First-principles data

At the DFT-r2SCAN level, AgAsOTh (P4/mmm, no. 123) shows a volume per atom of 19 Å^3/atom. At the r2SCAN+rVV10 level, ZnInGaSnAs2P2 (P-421m) shows a volume per atom of 24 Å^3/atom.